Task: estimate the r²SCAN result for the neutral Arᵢ defect in Mg₂Sc (P6₃/mmc) (24-site supercell).
Answer: average DOS within approximately ±0.4 eV of the Fermi level 0.861 states/eV per atom

Task: estimate the SCAN result for a nanosheet of Sb₂Se₃.
Answer: IP 5.38 eV

Task: estimate the GGA-PBEsol result for the Zn_In defect in InAl₃AsSb₃ (R3m) (1 of 4 replaced).
Answer: ΔE_sub 0.07 eV

Task: estimate the GGA-PBEsol result for Ti₂N₂O (Cc).
Answer: mean atomic volume 10.3 A^3/atom